Computed values

Rb₃LiPd₂O₄ (P2/m, No. 10) | DFT (r2SCAN) | heat of formation: -1.11 eV per atom